Computed values

At the DFT-HSE06 level, mercury on the titanium site in tetragonal TiSrO3 in I4/mcm, No. 140 (charge -1, spin 1/2, about C1 symmetry, nucleus: O with 1 Ti at 1.91 Å, 1 Hg at 2.09 Å and 4 Sr at 2.56 to 3.04 Å, 2.09 Å from the atom with the most spin, mean of 2 alike) (remark: this charge is never the stable one; some of the distortion may be the host's own) shows a smallest-magnitude principal value of the ¹⁷O hyperfine tensor of -25.7 MHz, an intermediate-magnitude principal value of the ¹⁷O hyperfine tensor of -25.8 MHz, a ¹⁷O HFC principal value A_ii (greatest in magnitude) of -112 MHz and a core contribution to the ¹⁷O Fermi contact term of 24.6 MHz.

At the ωB97M-V/SMD//B3LYP-D4 level, the third transition state in the aqueous cleavage of the Si-Si bond of SiF-Si across the dimer of a nine-atom cage cut from Si(100) and capped with H (a cluster model of silicon) by water (3 further explicit waters, in pure water, associative path; at this point: 2 H transfers) shows an IAO charge on the central Si atom of 1.13 e and an IAO partial charge of the leaving silicon atom of -0.23 e.

According to DFT-r2SCAN, an O atom (bonded to 3 In and 1 Zn; 3.99 Å from the defect) at interstitial H (charge -1; as H on metal; nearest metals Zn at 1.8 Å, In at 2.0 Å, In at 2.1 Å, Zn at 2.9 Å and Zn at 2.9 Å) in amorphous In-Zn oxide (In:Zn = 1:2) (remark: such values missed their lab check; a learned potential made the glass; usually not the lowest form at this charge; includes a lasting rearrangement of the glass; the sign means little, as η is near 1) has a ¹⁷O QCC (C_Q) of -2.66 MHz and a η_Q of 0.91.

According to r²SCAN on r²SCAN+rVV10 geometries, a Mo atom (in C5MoO5; bonded to 5 C, and to Si and Ge of the surface) of reacted Mo(CO)6 (split into C5MoO5 (on Ge and Si) and CO (on Si)) on pristine Si0.5Ge0.5(100) with buckled dimers in a p(2×2) arrangement (adsorbed at a surface density of 0.82 × 10¹⁴ per cm²) (remark: one random arrangement of the alloy; other products may be lower) has a ground-state QTAIM charge of Mo of 1.25 e, a final-state Bader charge of Mo, including the core-hole charge of 0.89 e and a core-hole-induced increase in the adsorbate's Bader electron count (overestimates CT) of 0.52.

According to r²SCAN+rVV10, In+Gd co-substituted rocksalt AlN (cation-site fractions: 4.17% In, 4.17% Gd) (σ = 0, single SQS configuration, Al44In2Gd2N48) has an effective coordination number (ECN) of N of 5.8 and an average bond length l_av of N of 2.048 Å.

According to RPBE//rev-vdW-DF2, CH3N(CH3)NH(ads) → N(CH3)2(ads) + NH(ads) on mixed-terminated (Hf/N) HfN(100) has an activation energy from the adsorbed reactant of 0.74 eV.

At the r²SCAN-D4/SMD//B3LYP-D4 with no outer waters and a literature proton hydration energy level, the aqueous equilibrium [Ce(C2HO4)(H2O)8]³⁺ ⇌ [Ce(C2O4)(H2O)6]²⁺ + 2 H2O + H⁺ (ligand, in any protonation state: oxalate) (remark: the same calculation in ωB97M-V/SMD missed its lab check; the method's mean absolute error on like measurements is 4.0 log units) shows a pK_a at 25 °C of -12.5.

At the DD-PBE0 on HSE06 geometries level, gold on the gallium site in wurtzite GaN (charge 0, spin 1, about Cs symmetry, nucleus: Au with 4 N at 2.12 to 2.20 Å, part of the defect and with the most spin) (remark: the ground state is unsure) shows an atomic spin population (Voronoi partitioning) of 0.625 electrons.

According to r²SCAN+rVV10//rev-vdW-DF2, the reaction Ir(C2H4)2(acac)* + O* → Ir(CH3C(O)CC(CH3)O)(C2H4)2* + OH* on Ir(111) precovered with 7.4 O per nm² (1.61 nm² cell, acac: acetylacetonate) (remark: the same calculation in rev-vdW-DF2 missed its lab check on clean surfaces' barriers) has a reaction barrier referenced to the separately adsorbed reactants of 1.41 eV.

According to LDA on PBEsol geometries, Ti72Si18C10 in the amorphous state (structure obtained by quenching the liquid) (remark: a learned potential made the glass) has an electronic DOS N(ε_F) per atom of 1.0 states/(eV atom).

At the RPBE on r²SCAN+rVV10 geometries level, a metal-ferroelectric-metal stack of (001)-oriented P4mm PbZr0.5Ti0.5O3 and Cu(001) electrodes at zero bias (16 cation planes thick, ending in (Zr,Ti)O2 below and PbO above, ordered alloy, fcc Cu strained to fit the film, single domain) (remark: not checked against measurements; an interface reacted; a band edge may be pinned at the Fermi level) shows a ferroelectric modulation of the two-interface mean electron barrier (P↑ minus P↓) of 0.47 eV.

According to DFT-r2SCAN, Ge on Si's site near the interface of SiO2 on Si0.5Ge0.5(001) strained to Si (a-SiO2 side, 1.2 Å from interface 1, site with 4 O nearest neighbors) (remark: one site in one model; shallow levels aren't counted) has a charge state stable throughout the band gap of Si0.5Ge0.5 of 0.00 e.